Calculated properties

## rutile MgF2 (P42/mnm), interstitial W
HSE06 results
remark: a lower state may be missing; spin-orbit coupling matters here, and is left out; less sure for a partly filled d or f shell; a charge may not be stable; the host's gap may be too narrow; this method missed its lab check
E(+3/+2) - E_VBM: 6.04 eV
E_CBM - E(+3/+2): 3.43 eV
E(+2/+1) - E_VBM: 6.24 eV
E_CBM - E(+2/+1): 3.22 eV
E(−1/−2) - E_VBM: 9.36 eV
E_CBM - E(−1/−2): 0.11 eV

## α-Al2O3 (R-3c), La on Al's site next to Zr on Al's site, charge 0, spin 1/2, about C3 symmetry, nucleus: Al with 6 O at 1.84 to 2.01 Å, 3.56 Å from the atom with the most spin, mean of 3 alike
HSE06 results
remark: the isotropic part lacks core polarization
²⁷Al principal hyperfine constant A_ii (smallest in magnitude): 2.91 MHz
intermediate-magnitude principal component of A(²⁷Al): 3.01 MHz
principal ²⁷Al hyperfine coupling of largest magnitude: 4.59 MHz

## splitting of Ni(PF₃)₃* into Ni(PF₃)₂* and PF₃* on the (010) face of NiSi terminated by nickel and silicon (b the shortest axis, c the longest)
r²SCAN+rVV10//rev-vdW-DF2 results
remark: the same calculation in rev-vdW-DF2 missed its lab check; the surface itself rearranges
forward barrier E_a,fwd, referenced to the adsorbed reactant: 0.09 eV

## reaction Sc(cyclo[CCHCHCHCH])(Me-amd)(Cp)* → Sc(Me-amd)(Cp)* + cyclo[CCHCHCHCH]* on Al/Sc-terminated Al3Sc(111), Me-amd: N,N'-dimethylacetamidinate
harmonic transition-state theory on RPBE//rev-vdW-DF2 results
remark: an adsorbate's ring lies on the surface, and has nearly left its metal
log10 k_fwd (s⁻¹) at 200 °C: 7.1
log10 k_fwd (s⁻¹) at 300 °C: 8.0
log10 k_fwd (s⁻¹) at 400 °C: 8.6